DFT results

At the r2SCAN level, LaMgSb (I4/mmm) shows a net magnetic moment of 0.0 μB per atom.
At the PBE level, LiCrVF6 (P-31c) shows a net magnetic moment of 0.7 μB per atom.
At the PBE level, MgCr2Te4 (Fd-3m) shows a net magnetic moment of 0.9 μB per atom.
At the PBE level, Hf3Pt (Cmcm) shows a net magnetic moment of 0.0 μB per atom.
According to PBE, CrTiO3 (R3c) has a net magnetic moment of 0.4 μB per atom.
According to r2SCAN, NaSbS2 (Fd-3m) has a net magnetic moment of 0.0 μB per atom.
At the r2SCAN+U level, CdFeF4 (I4_1md) shows a net magnetic moment of 0.0 μB per atom.
According to r2SCAN+rVV10, MgAuBr (P-3m1) has a net magnetic moment of 0.0 μB per atom.
According to PBE, MnInO3 (P6_3/mmc) has a net magnetic moment of 0.0 μB per atom.
According to PBE, Cu3Au-type HfIr3 has a net magnetic moment of 0.0 μB per atom.
At the r2SCAN+rVV10 level, CsMnBr3 (P6_3/mmc) shows a net magnetic moment of 0.0 μB per atom.
According to r2SCAN, MnTcO4 (I4_1md) has a net magnetic moment of 0.0 μB per atom.